Computed values

When the (11-20) face of RbScGeBr6 (P312, No. 149) (7.0 Å thick) is calculated with sX-LDA, the calculated smallest direct gap is 3.779 eV.
When the (110) surface of Cs4TlCl5 (I4) (22.7 Å film) is calculated with DFT-r2SCAN, the calculated smallest direct gap is 4.592 eV.
When the (100) face of cadmium diarsenide (P21/c, No. 14) (9.6 Å thick) is calculated with HSE12s, the calculated smallest direct gap is 1.164 eV.
We ran HISS on the (11-20) surface of RbLi2BiCl6 (R-3) (13.1 Å film) (remark: doubtful: the cells may differ in a second way, such as a distortion that only some of them made, so their differences needn't come from the stated change) and found that its calculated smallest direct gap is 4.800 eV.
We ran HSE12+SOC on the (100) surface of Zn5Se2Te3 (Imm2) (8.3 Å film) and found that its calculated smallest direct gap is 2.876 eV.
We ran DFT-r2SCAN on the (100) face of CsRbCaCl4 (I4mm, No. 107) (13.3 Å thick) and found that its calculated smallest direct gap is 5.526 eV.
When the (11-20) surface of FrICl2 (R-3m) (9.5 Å film) is calculated with DFT-HSE06, the calculated smallest direct gap is 3.484 eV.
We ran DFT-PBEsol on the (001) face of InAlTe3 (P21/c, No. 14) (11.1 Å thick) and found that its calculated smallest direct gap is 0.869 eV.
We ran HSE06+D3 on a sheet of CaS2O6 (R3) (2 layers) and found that its calculated smallest direct gap is 7.501 eV.
We ran BEEF-vdW on PbCdOCl2 (P21/c) and found that its calculated smallest direct gap is 3.511 eV.
We ran DFT-HSE06 on the (110) face of ordered InSe0.5S0.5 (Pmn21, No. 31) (7.6 Å thick) and found that its calculated smallest direct gap is 1.458 eV.
When the (100) face of Ca2CrN3 (P-1, No. 2) (4.7 Å thick) is calculated with TASK, the calculated smallest direct gap is 0.958 eV.
When the (100) face of Ga2AlN2P (Imm2, No. 44) (10.2 Å thick) is calculated with DFT-HSE06, the calculated smallest direct gap is 2.725 eV.
We ran HSE06+D3 on a 2D sheet of BiInSb2Se6 (Cm, No. 8) (1 ML) and found that its calculated smallest direct gap is 1.642 eV and its hole mass (harmonic mean over directions) is 0.769 m_e.
We ran DFT-PBEsol on the (100) face of CsTl4I5 (Immm, No. 71) (9.9 Å thick) and found that its calculated smallest direct gap is 2.628 eV.
We ran DFT-HSE06 on a film, in (100) orientation, of strontium tellurate (about 8 Å thick, with selenium in place of the outermost oxygen) and found that its calculated smallest direct gap is 1.876 eV.